HSE06 gives CdH12TeO9 (R3) (at 3 GPa) an a-axis length of 9.097 Å, a unit cell dimension c of 8.639 Å, a mass per unit volume of 3.187 g/cm³ and a mean nearest-neighbor separation of 1.161 Å.